Si2CGe in R3m, (11-20) surface, 5.0 Å film by GGA-PBE → density of states within about 0.2 eV of the Fermi level 0.305 states/eV per atom